First-principles data

Q: What does r2SCAN meta-GGA give for Ba₂Zn₄Ga intermetallic [P2₁/m, #11]?
A: The unscreened free-carrier plasma energy ħω_p is 2.78 eV, the minimum principal-axis bare plasma energy ħω_p,min is 2.18 eV, the lowest volume plasmon energy Ep is 9.90 eV, the −Re(ε)/Im(ε) at a wavelength of 633 nm is 0.21, the solar absorptivity of the opaque material is 42 % and the daylight transmittance of a 10 nm film is 28 %.

Task: estimate the r2SCAN meta-GGA result for the calcium lanthanum scandium sulfide Ca₂LaScS₄ [P2/m, #10].
Answer: unscreened free-carrier plasma energy ħω_p 3.89 eV, minimum principal-axis bare plasma energy ħω_p,min 3.22 eV, lowest volume plasmon energy Ep 1.95 eV, width of the transparent region above the plasmon frequency 0.00 eV, solar absorptivity of the opaque material 59 % and daylight transmittance of a 10 nm film 83 %

Q: What does r2SCAN meta-GGA give for SrPt2P [P6222]?
A: The unscreened free-carrier plasma energy ħω_p is 2.59 eV, the minimum principal-axis bare plasma energy ħω_p,min is 2.47 eV, the lowest volume plasmon energy Ep is 12.13 eV, the solar absorptivity of the opaque material is 51 %, the daylight transmittance of a 10 nm film is 29 % and the width of the energy range where the principal components of Re ε differ in sign is 0.00 eV.

Q: What does r2SCAN meta-GGA give for Y₆Pd₁₃Al₄ intermetallic [Im-3m, #229]?
A: The unscreened free-carrier plasma energy ħω_p is 2.92 eV, the lowest volume plasmon energy Ep is 11.99 eV, the −Re(ε)/Im(ε) at a wavelength of 633 nm is 0.31, the solar absorptivity of the opaque material is 40 %, the daylight transmittance of a 10 nm film is 34 % and the average interband dielectric loss factor ε″ over the 800–2500 nm band is 45.

Q: What does r2SCAN meta-GGA give for Mg3Ni2Ag [P4/mmm]?
A: The unscreened free-carrier plasma energy ħω_p is 5.89 eV, the minimum principal-axis bare plasma energy ħω_p,min is 5.71 eV, the lowest volume plasmon energy Ep is 12.42 eV, the −Re(ε)/Im(ε) at a wavelength of 633 nm is 0.61, the solar absorptivity of the opaque material is 29 % and the daylight transmittance of a 10 nm film is 32 %.

Task: estimate the r2SCAN meta-GGA result for Cu₂ZnAl intermetallic [P4/mmm, #123].
Answer: unscreened free-carrier plasma energy ħω_p 8.04 eV, lowest volume plasmon energy Ep 15.45 eV, solar absorptivity of the opaque material 30 %, daylight transmittance of a 10 nm film 16 %, width of the energy range where the principal components of Re ε differ in sign 0.00 eV and average interband dielectric loss factor ε″ over the 800–2500 nm band 17

Q: What does r²SCAN+rVV10 give for AsPSn₂Sr₂ [P4mm, #99]?
A: The unscreened free-carrier plasma energy ħω_p is 4.08 eV, the minimum principal-axis bare plasma energy ħω_p,min is 1.88 eV, the lowest volume plasmon energy Ep is 12.59 eV, the solar absorptivity of the opaque material is 55 %, the daylight transmittance of a 10 nm film is 42 % and the width of the energy range where the principal components of Re ε differ in sign is 0.56 eV.

Q: What does r2SCAN meta-GGA give for Ga₂Li₂MgPd₂Zn [P-4m2, #115]?
A: The unscreened free-carrier plasma energy ħω_p is 7.62 eV, the minimum principal-axis bare plasma energy ħω_p,min is 7.14 eV, the lowest volume plasmon energy Ep is 13.65 eV, the −Re(ε)/Im(ε) at a wavelength of 633 nm is 2.9, the solar absorptivity of the opaque material is 23 % and the daylight transmittance of a 10 nm film is 58 %.

Task: estimate the r2SCAN meta-GGA result for Ca₂MgRh₂Sn₃ intermetallic [Cm, #8].
Answer: unscreened free-carrier plasma energy ħω_p 3.77 eV, minimum principal-axis bare plasma energy ħω_p,min 3.09 eV, lowest volume plasmon energy Ep 13.44 eV, solar absorptivity of the opaque material 44 %, daylight transmittance of a 10 nm film 34 % and width of the energy range where the principal components of Re ε differ in sign 0.00 eV

Q: What does r2SCAN meta-GGA give for Cu₄Au₃In intermetallic [Pmma, #51]?
A: The unscreened free-carrier plasma energy ħω_p is 7.27 eV, the minimum principal-axis bare plasma energy ħω_p,min is 6.84 eV, the −Re(ε)/Im(ε) at a wavelength of 633 nm is 1.6, the solar absorptivity of the opaque material is 22 %, the daylight transmittance of a 10 nm film is 39 % and the width of the energy range where the principal components of Re ε differ in sign is 0.00 eV.

Task: estimate the r2SCAN meta-GGA result for Ce₃Ru₄Al₁₂ intermetallic [P6₃/mmc, #194].
Answer: unscreened free-carrier plasma energy ħω_p 1.31 eV, minimum principal-axis bare plasma energy ħω_p,min 0.71 eV, lowest volume plasmon energy Ep 16.22 eV, solar absorptivity of the opaque material 47 %, daylight transmittance of a 10 nm film 24 % and width of the energy range where the principal components of Re ε differ in sign 0.00 eV

Task: estimate the r2SCAN meta-GGA result for MnFe₇ intermetallic [Im-3m, #229].
Answer: unscreened free-carrier plasma energy ħω_p 5.69 eV, lowest volume plasmon energy Ep 9.00 eV, −Re(ε)/Im(ε) at a wavelength of 633 nm 0.01, solar absorptivity of the opaque material 40 %, daylight transmittance of a 10 nm film 29 % and average interband dielectric loss factor ε″ over the 800–2500 nm band 21

Task: estimate the r2SCAN meta-GGA result for Pd₇Zn intermetallic [I4/mmm, #139].
Answer: unscreened free-carrier plasma energy ħω_p 5.34 eV, minimum principal-axis bare plasma energy ħω_p,min 4.42 eV, −Re(ε)/Im(ε) at a wavelength of 633 nm 0.71, solar absorptivity of the opaque material 27 %, daylight transmittance of a 10 nm film 23 % and width of the energy range where the principal components of Re ε differ in sign 0.00 eV

Q: What does r2SCAN meta-GGA give for SrIrZn₂Ga intermetallic [P4/mmm, #123]?
A: The unscreened free-carrier plasma energy ħω_p is 2.86 eV, the minimum principal-axis bare plasma energy ħω_p,min is 2.79 eV, the lowest volume plasmon energy Ep is 0.82 eV, the width of the transparent region above the plasmon frequency is 0.08 eV, the solar absorptivity of the opaque material is 63 % and the daylight transmittance of a 10 nm film is 39 %.

Task: estimate the r2SCAN meta-GGA result for Y2CoGaC [P4/mmm].
Answer: unscreened free-carrier plasma energy ħω_p 2.83 eV, minimum principal-axis bare plasma energy ħω_p,min 2.49 eV, lowest volume plasmon energy Ep 14.57 eV, −Re(ε)/Im(ε) at a wavelength of 633 nm 0.03, solar absorptivity of the opaque material 44 % and daylight transmittance of a 10 nm film 26 %

Task: estimate the r²SCAN+rVV10 result for the lanthanum yttrium telluride LaYTe₂ [R3m, #160].
Answer: unscreened free-carrier plasma energy ħω_p 2.05 eV, minimum principal-axis bare plasma energy ħω_p,min 1.65 eV, lowest volume plasmon energy Ep 14.14 eV, −Re(ε)/Im(ε) at a wavelength of 633 nm 0.19, solar absorptivity of the opaque material 55 % and daylight transmittance of a 10 nm film 73 %

Task: estimate the r2SCAN meta-GGA result for Zr₃Ni₂ intermetallic [Immm, #71].
Answer: unscreened free-carrier plasma energy ħω_p 3.80 eV, minimum principal-axis bare plasma energy ħω_p,min 3.05 eV, lowest volume plasmon energy Ep 16.08 eV, −Re(ε)/Im(ε) at a wavelength of 633 nm 0.16, solar absorptivity of the opaque material 38 % and daylight transmittance of a 10 nm film 21 %

Task: estimate the r2SCAN meta-GGA result for Sr₂Cu₃Ga₂ intermetallic [C2/m, #12].
Answer: unscreened free-carrier plasma energy ħω_p 3.96 eV, minimum principal-axis bare plasma energy ħω_p,min 2.38 eV, lowest volume plasmon energy Ep 11.51 eV, −Re(ε)/Im(ε) at a wavelength of 633 nm 0.34, solar absorptivity of the opaque material 40 % and daylight transmittance of a 10 nm film 35 %

Q: What does r2SCAN meta-GGA give for BaH₂NiSb [P6₃/mmc, #194]?
A: The unscreened free-carrier plasma energy ħω_p is 3.87 eV, the minimum principal-axis bare plasma energy ħω_p,min is 3.76 eV, the lowest volume plasmon energy Ep is 11.95 eV, the solar absorptivity of the opaque material is 54 %, the daylight transmittance of a 10 nm film is 48 % and the width of the energy range where the principal components of Re ε differ in sign is 0.00 eV.

Task: estimate the r²SCAN+U result for Br₄FPu₂ [R-3m, #166].
Answer: unscreened free-carrier plasma energy ħω_p 0.34 eV, lowest volume plasmon energy Ep 0.26 eV, interband threshold energy Eib 2.65 eV, width of the transparent region above the plasmon frequency 2.40 eV, solar absorptivity of the opaque material 87 % and daylight transmittance of a 10 nm film 92 %

Task: estimate the r2SCAN meta-GGA result for MgHfAu₆ intermetallic [C2/m, #12].
Answer: unscreened free-carrier plasma energy ħω_p 4.53 eV, minimum principal-axis bare plasma energy ħω_p,min 3.76 eV, −Re(ε)/Im(ε) at a wavelength of 633 nm 0.34, solar absorptivity of the opaque material 37 %, daylight transmittance of a 10 nm film 22 % and width of the energy range where the principal components of Re ε differ in sign 0.00 eV

Task: estimate the r2SCAN meta-GGA result for FeAgGa intermetallic [P4/nmm, #129].
Answer: unscreened free-carrier plasma energy ħω_p 6.09 eV, minimum principal-axis bare plasma energy ħω_p,min 5.53 eV, lowest volume plasmon energy Ep 13.02 eV, −Re(ε)/Im(ε) at a wavelength of 633 nm 0.11, solar absorptivity of the opaque material 39 % and daylight transmittance of a 10 nm film 30 %

Task: estimate the r2SCAN meta-GGA result for Sc₂Zn₃Al₃ intermetallic [Pmmm, #47].
Answer: unscreened free-carrier plasma energy ħω_p 5.32 eV, minimum principal-axis bare plasma energy ħω_p,min 4.98 eV, lowest volume plasmon energy Ep 14.40 eV, solar absorptivity of the opaque material 39 %, daylight transmittance of a 10 nm film 21 % and width of the energy range where the principal components of Re ε differ in sign 0.00 eV

Q: What does r2SCAN meta-GGA give for DyCo2B2 [I4/mmm]?
A: The unscreened free-carrier plasma energy ħω_p is 4.40 eV, the minimum principal-axis bare plasma energy ħω_p,min is 3.93 eV, the lowest volume plasmon energy Ep is 14.70 eV, the solar absorptivity of the opaque material is 47 %, the daylight transmittance of a 10 nm film is 30 % and the width of the energy range where the principal components of Re ε differ in sign is 0.00 eV.